{"formula": "aqueous Ge–Si cleavage reaction between OH⁻ and Ge(OSiH3)2(SiH3)-SiH3 (a molecular model of SiGe with a native oxide overlayer)", "case": "associative pathway, 3 additional explicit waters, etchant concentration 1 mol/L", "xc": "PBE0-D3(BJ)/SMD//B3LYP-D4", "remark": "this method missed its lab check; the change with temperature is unreliable; rough, as its top isn't a saddle; ωB97M-V's barriers for Ge and SiGe are far above those from measured etch rates", "log10 of the Eyring rate constant per bond (s⁻¹) at 80 °C and 1 M etchant": 0.3}